bcc Mo Σ13 (510)[001] symmetric tilt grain boundary containing Ti, one solute atom per 0.76 nm² by DFT (r2SCAN) (remark: this method missed its lab check) → minimum segregation energy over all sites, relative to a substitutional site in bulk Mo (negative if bound) -0.11 eV
nickel segregated at the Mo(001)∥TiN(001) coincidence interface, one solute atom per 0.79 nm², matched at 8:9 surface cells, rotated by 45°, TiN strained by -0.7% and -0.7% by DFT (PBEsol) (remark: not checked against measurements; an idealized interface, with no sites tried inside the TiN) → minimum segregation energy over all sites, relative to a substitutional site in bulk Mo (negative if bound) -2.54 eV